First-principles data

With r2SCAN molecular dynamics, we obtain for one impact of a neutral 25 eV Xe atom on CH3-functionalized amorphous SiO2 (4.1 Si-CH3 per nm²) (impact along the surface normal, b = 0.98 Å relative to H 1.2 Å above the top and b = 1.54 Å relative to H 1.4 Å above the top, slab at 0 K, depths from the host's highest atom, sign negative above it) (remark: one trajectory, not a mean; a learned potential made the glass) a distance from the projectile to its nearest atom (at 1.3 fs) of 3.34 Å, a distance from the projectile to its nearest atom (at 11.8 fs) of 2.75 Å, a distance from the projectile to its nearest atom (at 22.3 fs) of 2.33 Å, a distance from the projectile to its nearest atom (at 34.3 fs) of 2.21 Å, a distance from the projectile to its nearest atom (at 46.3 fs) of 2.07 Å and a distance from the projectile to its nearest atom (at 61.3 fs) of 2.10 Å.